Simulation summary

Crystal  Space group  Functional  Average nearest-neighbor distance around Ir (CN = 6) [Å]
EuIrPt  Imma  DFT-PBEsol  2.685
Ir<sub>3</sub>Co<sub>2</sub>Y  Cmmm  DFT-PBEsol  2.557